Computed values

* interstitially dissolved C at the 53° asymmetric (12 -10 -2 3)/(-4 -6 10 13) grain boundary of hcp Ru, ML-potential energy ranking 2 of 123 (1 = lowest energy), solute loading 0.77 atoms per nm²: DFT (r2SCAN) (remark: not checked against measurements) segregation energy from its most stable site in bulk Ru (negative if bound) -1.44 eV
* gas-phase reaction SnPh4 → SnPh3 + Ph: a collision-limit estimate on r²SCAN-D4//PBE0-D3(BJ) (remark: not checked against measurements) log10 of an upper bound on the high-pressure rate constant in s⁻¹ (200 °C) -12.8, log10 of an upper bound on the high-pressure rate constant in s⁻¹ (300 °C) -7.1, log10 of an upper bound on the high-pressure rate constant in s⁻¹ (400 °C) -3.0